DFT results

| formula | symmetry | case | theory | remark | result |
|---|---|---|---|---|---|
| HZO (HfZrO4) | Pc | lanthanum-nitrogen pair (LaHf–NO), ordered alloy, ground-state structure in each charge state | DD-r2SCAN | not checked against measurements | (2+/0) CTL above the VBM 2.22 eV; linear pressure coefficient of ε(+2/0) − E_VBM -8 meV/GPa; pressure coefficient of the depth of the (+2/0) charge transition level below the conduction band edge 21 meV/GPa |
| Ga2O3 (amorphous) | - | O atom (bonded to 2 Ga; 3.98 Å from the defect) at an O vacancy with one H 3.0 Å away (charge -1; as H on metal; the missing O was bonded to 3 Ga; the metals nearest to the vacant site are Ga at 1.5 Å, Ga at 1.8 Å, Ga at 2.3 Å, Ga at 3.2 Å and Ga at 3.5 Å) | HSE06 on r2SCAN geometries | such values missed their lab check; a learned potential made the glass; metals trap two of the electrons | electric quadrupole coupling constant C_Q of the O-17 nucleus -6.86 MHz |
| amorphous indium-gallium oxide (1:1 In:Ga) | - | O atom (bonded to 3 In and 1 Ga; to 3 In without the defect; 3.73 Å from the defect) at interstitial H (charge +1; as a hydroxyl; nearest metals Ga at 2.4 Å, Ga at 2.4 Å, In at 2.8 Å, In at 2.9 Å and Ga at 3.0 Å) | LAK on r2SCAN geometries | such values missed their lab check; a learned potential made the glass; includes a lasting rearrangement of the glass; the sign means little, as η is near 1 | electric quadrupole coupling constant C_Q of the O-17 nucleus 2.11 MHz |
| an O vacancy near the interface of orthorhombic Hf0.5Zr0.5O2(100) on amorphous Al2O3 | - | 2.3 Å into the amorphous Al2O3 from interface 1, total charge +1, reaction: H in the O vacancy → the vacancy + H on a nearby anion | HSE06 + transition-state theory with a kT/h prefactor | one path at one site in one model; not checked against measurements | lg(kf/s⁻¹), ZPE-corrected, at 125 °C -29.2; lg(kf/s⁻¹), ZPE-corrected, at 400 °C -11.8 |